Calculated properties

compound & space group & theory & result \\
\hline
tetragonal NiPdBe intermetallic & P4/nmm & r2SCAN+rVV10 & density ρ 8.96 g/cm³; E$_{compound}$ − E$_{competing}$ phases 67 meV per atom; cohesive energy of the solid 4.75 eV/atom; DOS at E$_{F}$ 0.49 per eV per atom \\
tetragonal NaSnN (sodium tin nitride) & P4/nmm & r2SCAN & density ρ 4.38 g/cm³; cohesive energy of the solid 2.75 eV/atom; DOS at E$_{F}$ 0.211 per eV per atom \\
orthorhombic Na$_{2}$SnGeP$_{2}$ & Pmn2$_{1}$ & r2SCAN+rVV10 & density ρ 3.57 g/cm³; E$_{compound}$ − E$_{competing}$ phases 19 meV per atom; cohesive energy of the solid 3.18 eV/atom \\
Li6Mg5Ni14Cu4Bi16 & R-3m & r2SCAN+rVV10 & density ρ 8.76 g/cm³; cohesive energy of the solid 3.33 eV/atom; DOS at E$_{F}$ 0.381 per eV per atom \\
triclinic LiHCO$_{3}$ & P-1 & r2SCAN+rVV10 & density ρ 1.98 g/cm³; E$_{compound}$ − E$_{competing}$ phases -16 meV per atom; cohesive energy of the solid 5.02 eV/atom \\
orthorhombic LiBa$_{2}$Sr$_{4}$CuZnSc$_{4}$O$_{10}$Te$_{4}$ & C222 & r2SCAN & density ρ 5.41 g/cm³; E$_{compound}$ − E$_{competing}$ phases 37 meV per atom; cohesive energy of the solid 5.41 eV/atom \\
chalcopyrite CaGeN$_{2}$ & - & r2SCAN & density ρ 4.45 g/cm³; E$_{compound}$ − E$_{competing}$ phases 7 meV per atom; cohesive energy of the solid 4.68 eV/atom \\
TlSi3As3 & P63/m & r2SCAN+rVV10 & density ρ 4.81 g/cm³; E$_{compound}$ − E$_{competing}$ phases 72 meV per atom; cohesive energy of the solid 3.74 eV/atom \\